Calculated properties

At the r2SCAN on r2SCAN+rVV10 geometries level, a surface Ru atom (bonded to 2 H and 9 Ru, and to O of the adsorbate; level with the adsorbate-free surface's top heavy atom; one of 2 alike) beside reacted Co(CO)3(NO) (turned into C3HCoNO4 (with H from the slab, on H and Ru)) on Ru(0001) with one fcc-bound H atom per top-layer Ru atom (at a coverage of 0.99/nm²) (remark: other products may be lower) shows a Bader charge on Ru in the ground state of 0.28 e and a Bader charge of Ru with the core hole (hole charge included) of -0.04 e.